Calculated properties

Calculations on tetragonal Sc$_{2}$NiAl$_{4}$Ge$_{2}$(101) surface (I4/mmm, no. 139) (t$_{film}$ = 7.8 Å) with HSEsol yield a vacuum work function of 4.2 eV.
Calculations on trigonal LaAu$_{2}$AgAl$_{2}$(11$\bar{2}$0) surface (P$\bar{3}$m1, no. 164) (t$_{film}$ = 11.0 Å) with DFT-LDA (remark: doubtful: it includes the strain energy of another functional's geometry) yield a surface energy per unit area of 1.3 J/m².
With r2SCAN meta-GGA, we obtain for MgRhIn2 (Cmcm) an a-axis length of 3.891 Å, a cell parameter along the b axis of 9.825 Å, a unit-cell parameter c of 8.379 Å, a crystallographic density D$_{x}$ of 7.399 g/cm3, an average nearest-neighbor distance of 2.738 Å and a min. internuclear distance of 2.710 Å.
Calculations on the (110) surface of CaY2Cu (P4/mmm) (9.9 Å film) with r2SCAN meta-GGA yield an average nearest-neighbor distance of 3.026 Å, a z$_{max}$ − z$_{min}$ of the slab's atomic positions of 8.045 Å and a min. internuclear distance of 2.803 Å.
With HSE06 hybrid DFT, we obtain for orthorhombic Pd$_{4}$Au$_{3}$(010) surface (Immm, no. 71) (t$_{film}$ = 7.9 Å) a vacuum work function of 5.2 eV.
With GGA-PBEsol, we obtain for rhombohedral In$_{5}$Te$_{2}$Se$_{2}$S(11$\bar{2}$0) surface (R3m, no. 160) (t$_{film}$ = 8.3 Å) an electronic density of states near the Fermi level (within about 0.2 eV) of 0.263 states/eV per atom.
With rVV10, we obtain for Br substituting for Te (site 1 of 3) in a sheet of Pt4S2Se3Te3 (1 in 6) a theoretical E$_{gap}$ (HOMO-LUMO) of 0.000 eV.
With GGA-PBEsol, we obtain for a neutral bismuth vacancy in hexagonal TiBiSe$_{2}$ (P$\bar{6}$m2, no. 187) (36-atom supercell, elemental reference states) (remark: doubtful) a formation enthalpy of 0.6 eV.
With r2SCAN+D3(BJ), we obtain for monoclinic Pt$_{7}$PdGe$_{2}$Si$_{6}$ (Pm, no. 6) an electronic density of states near the Fermi level (within about 0.4 eV) of 0.244 states/eV per atom.
Calculations on tetragonal La$_{5}$AgIn$_{4}$ (P4/mmm, no. 123) with HSE06 hybrid DFT (remark: doubtful: it includes the strain energy of another functional's geometry) yield a formation energy from the elements of -0.6 eV/atom.
Calculations on a neutral O vacancy in a sheet of CaOCl (24-atom cell, from the pure elements) with r2SCAN meta-GGA yield a formation enthalpy of 0.8 eV.
Calculations on the (100) surface of IrNi4 (I4/m) (8.4 Å film) with GGA-PBEsol yield a surface energy per unit area of 3.0 J/m².